Simulation summary

[DFT-PBEsol] α-cristobalite SiO₂(101) surface with 4.9 single silanol groups per nm², band of the bend of OH bonded to Zr (2 modes per cell) at the reacting site before the step Zr-O-H* + Hf(NMe2)4 → Zr-O-Hf(NMe2)3* + HNMe2 (earlier: ZrCl4 binds at O-H and loses Cl as HCl, then H2O replaces the grafted group's Cl with OH, releasing HCl (three times)), 1.6 nm² cell (remark: not checked against measurements; less sure, as it couples to atoms that were held; rough, from few k-points): per-cell infrared absorption intensity summed over x and y in the surface plane = 360 km/mol
[DFT-PBEsol] hydroxylated (0001) surface of α-Al₂O₃ at a bridging OH coverage of 15.3 nm⁻², band of the umbrella of CH3 bonded to Al (2 modes per cell) at the reacting site after the step O-SiMe3* + AlMe3 → O-AlMe2* + SiMe4 (earlier: SiMe3(NMe2) binds at O-H and loses NMe2 as HNMe2), 1.4 nm² cell (remark: not checked against measurements; the product may have lower forms; rough, from few k-points): per-cell infrared absorption intensity summed over x and y in the surface plane = 30 km/mol
[DFT-PBEsol] adsorbate-free Cu(110), band of the symmetric Cu-O stretch of O bonded to two Cu and Mo (one mode per cell) at the reacting site after the step MoO2Cl2 → MoO2Cl* + Cl*, 1.1 nm² cell (remark: not checked against measurements; the product may have lower forms): infrared intensity per cell for polarization perpendicular to the surface = 1.5 km/mol
[DFT-PBEsol] otherwise H-terminated Si(001)-2×1, band of the Ge-Si stretch of SiH3 bonded to Ge (one mode per cell) at the reacting site after the step SiH3Cl(g) → SiH3* + Cl* (at neighbouring atoms of two dimers in one row (bare Ge and bare Ge)), 2.4 nm² cell (remark: not checked against measurements; the product may have lower forms; rough, from few k-points): per-cell infrared absorption intensity summed over x and y in the surface plane = 0.8 km/mol
[r2SCAN+rVV10] Ge(100)-(2×1), with one H on each dimer atom, band of the twist of CH2 bonded to C and N (3 modes per cell) at the reacting site after the step Ge-H* + Hf(NEtMe)4 → Ge-Hf(NEtMe)3* + HNEtMe, 1.3 nm² cell (remark: not checked against measurements; the product may have lower forms): infrared intensity per cell for polarization perpendicular to the surface = 1.5 km/mol
[DFT-PBEsol] hydroxylated monoclinic HfO₂(1̄11) with terminal and bridging OH densities of 2.3 and 2.3 nm⁻² respectively, band of the antisymmetric Hf-O stretch of O bonded to three Hf and Ru (mixed with the Hf-O stretch of O bonded to two Hf and Ru; the lower in wavenumber of 2 such; 2 modes per cell) at the reacting site after the step O-H* + RuCp2 → O-Ru(C5H5)* + CpH, 1.3 nm² cell (remark: not checked against measurements; the product may have lower forms): infrared intensity per cell for polarization perpendicular to the surface = 22 km/mol
[DFT-PBEsol] amorphous InGaZnO₄ with 6.9 OH/nm², band of the antisymmetric W-F stretch of F bonded to W (the higher in wavenumber of 2 such; one mode per cell) at the reacting site before the step O-WF5* + H2O → O-WF4(OH)* + HF (earlier: WF6 binds at O-H and loses F as HF), 1.2 nm² cell (remark: not checked against measurements; one small patch, and a learned potential made the glass; less sure, as it couples to atoms that were held): infrared intensity per cell for polarization perpendicular to the surface = 1.3 km/mol
[r2SCAN+rVV10] β-Si3N4(0001) with 6.0 NH2 and 6.0 NH per nm², band of the rock of CH2 bonded to C and N (mixed with the rock of CH3 bonded to C; rock of CH3 bonded to N; the higher in wavenumber of 2 such; one mode per cell) at the reacting site before the step N-Hf(NH2)(NEtMe)2* + NH3 → N-Hf(NH2)2(NEtMe)* + HNEtMe (earlier: Hf(NEtMe)4 binds at N-H and loses NEtMe as HNEtMe, then NH3 replaces the grafted group's NEtMe with NH2, releasing HNEtMe), 1.5 nm² cell (remark: not checked against measurements): infrared intensity per cell for polarization perpendicular to the surface = 0.0 km/mol
[DFT-PBEsol] bare monoclinic ZrO2(-111), band of the umbrella of CH3 bonded to Si (3 modes per cell) at the reacting site after the step SiMe3(NMe2) → SiMe3* + NMe2*, 1.3 nm² cell (remark: not checked against measurements; the product may have lower forms): infrared intensity per cell for polarization perpendicular to the surface = 16 km/mol
[r2SCAN+rVV10] adsorbate-free Ir(111), band of the antisymmetric N-C stretch of CH3 bonded to N (mixed with the rock of CH3 bonded to N; the higher in wavenumber of 2 such; one mode per cell) at the reacting site before the step SiMe3* → SiMe2* + Me* (earlier: SiMe3(NMe2) dissociates at its bond to NMe2), 1.0 nm² cell (remark: not checked against measurements): infrared intensity per cell for polarization perpendicular to the surface = 0.0 km/mol
[r2SCAN+rVV10] adsorbate-free Ru(0001), band of the antisymmetric Ru-C stretch of CH bonded to two C and two Ru (mixed with the antisymmetric Ru-C stretch of CH bonded to two C and Ru; one mode per cell) at the reacting site after the step RuCp2 → C10H9Ru* + H* (RuCp2 dissociates at a C-H bond of a ring), 1.0 nm² cell (remark: not checked against measurements; the product may have lower forms): infrared intensity per cell for polarization perpendicular to the surface = 0.7 km/mol
[rev-vdW-DF2] hydroxylated wurtzite ZnO(0001), with 5.6 bridging OH per nm², band of the bend of OH bonded to Hf and Zn (the higher in wavenumber of 2 such; one mode per cell) at the reacting site after the step O-H* + HfCl4 → O-HfCl3* + HCl, 1.1 nm² cell (remark: not checked against measurements; the slab has an unscreened polarization field; the product may have lower forms): infrared intensity per cell for polarization perpendicular to the surface = 22 km/mol